Computed values

formula; space group; system; functional; remark; result
Cl1 Li3 O4 S1; P4/nmm, tetragonal; -; r²SCAN; -; heat of formation -2.0 eV/atom
Ag1 Ca2 Si1; C2/m, monoclinic; -; r²SCAN; -; volume 26 Å3/atom
Au5 Cd1 Nb1; Cm, monoclinic; -; r²SCAN; -; "crystal density 15.89 g cm⁻³; cohesive energy (E_coh) 3.64 eV/atom; DOS at the Fermi level 0.40 per eV per atom"
Ge1 La1 Rh1; Pmmn, orthorhombic; -; r²SCAN+rVV10; -; net magnetic moment μ 0.0 μ_B/atom
HoZrSb; I4/mmm; (001) surface; RPBE; -; "DFT-RPBE NH3 dissociation barrier relative to the adsorbed molecule 1.20 eV; activation barrier E_a for dissociating gaseous NH3 on the surface, calculated with the RPBE functional 0.57 eV; final-state energy E_FS for NH3 dissociation (adjacent fragments, RPBE) -0.71 eV; NH3 dissociation TS energy (RPBE) 0.57 eV; ΔE_ads of undissociated NH3 at the RPBE level -0.62 eV"
GaAs:Be,Te ([Be] = 10^20.3 cm⁻³, [Te] = 10^18.2 cm⁻³) grown at 900 °C with anion share 0.55; -; -; VASP (PBEsol); in holes, at the solubility limit; log10 of the doping limit in cm⁻³ 20.81
cubic BN doped with beryllium to a concentration of 10^18.8 cm⁻³ and grown at 1700 °C and anion share 1; -; -; VASP (PBEsol); an upper limit; log₁₀ of the charge carried by compensating defects in e per cm³ 12
P1 Pt1 Ra1(11-20) slab; P-6m2, hexagonal; -; r²SCAN; -; surface energy σ 0.6 J/m2
Lu2 O2 Te1; P-3m1, trigonal; -; r²SCAN; -; net magnetic moment μ 0.0 μ_B/atom
+2% strained Pd/Rh/Pt(111); -; -; RPBE with the computational hydrogen electrode; -; η(ORR) 0.814 V
Al1 Ca1 In1 Te4; P4/nbm, tetragonal; -; r²SCAN+rVV10; -; "crystal density 4.98 g cm⁻³; E_hull (compound itself excluded from the hull) 13 meV per atom; cohesive energy (E_coh) 3.54 eV/atom"
Ba2 Li1 Lu1 Si2(010) slab; Pmc2_1, orthorhombic; -; r²SCAN+rVV10; -; ionization potential (IP) 2.1 eV
Cs1 Ge4 La1 Ru4(001) slab; P4/mmm, tetragonal; -; GGA-PBE; -; E_vac − E_F 1.4 eV
ZrSeS; P2/m; -; r²SCAN+rVV10; -; heat of formation -1.6 eV/atom
Co3 P4; C2/m, monoclinic; -; r²SCAN; -; heat of formation -0.4 eV/atom
crystal of GaAs with zinc doping of 10^16.4 per cm³, thermally annealed at 400 °C following 600 °C growth at anion share 0.38 under hydrogen at 10^−1 bar; -; -; VASP (PBEsol with hybrid band edges); -; "log₁₀ of the free-hole density n_h in cm⁻³ 16.39; dopant supersaturation -0.986 eV"
D in Rh with 1000 ppm Ir at 150 °C; -; -; GGA-PBE; -; "E_mig 0.457 eV; trap-site binding energy -0.0123 eV"
Cs3 H5 Zn1; I4/mcm, tetragonal; -; r²SCAN; -; net magnetic moment μ 0.0 μ_B/atom
Al1 K1 Te2; I4/mcm, tetragonal; -; r²SCAN+rVV10; -; theoretical band gap E_g 2.1 eV
Hf1 O8 Po1 Si2; I-4, tetragonal; -; r²SCAN; -; volume 10 Å3/atom
Bi2 O15 Si6; P6_3/m, hexagonal; -; PBE0; -; theoretical band gap E_g 7.1 eV
Ge2 La2 Mg1(210) slab; P4/mbm, tetragonal; -; r²SCAN; -; surface energy σ 1.1 J/m2
CuAlSeS; Pmc21; (010) surface; r²SCAN+rVV10; -; "semilocal ionization energy 4.98 eV; depth of the conduction band minimum below the vacuum level in semilocal DFT 3.36 eV"
Pt1 W1(011) slab; Pmma, orthorhombic; -; GGA-PBE; -; E_vac − E_F 4.9 eV